DFT results

At the HSE06 on r2SCAN geometries level, an O atom (bonded to 2 Ga and 2 Zn; 2.69 Å from the defect) at an O vacancy holding two H (charge 0; as two H on metals; the missing O was bonded to 2 In, 1 Ga and 1 Zn; nearest metals Ga at 2.1 Å, In at 2.2 Å, Zn at 2.3 Å, In at 2.5 Å and Zn at 3.2 Å) in amorphous InGaZnO$_{4}$ (remark: such values missed their lab check; a learned potential made the glass) shows a quadrupole coupling C_Q of ¹⁷O of 3.08 MHz.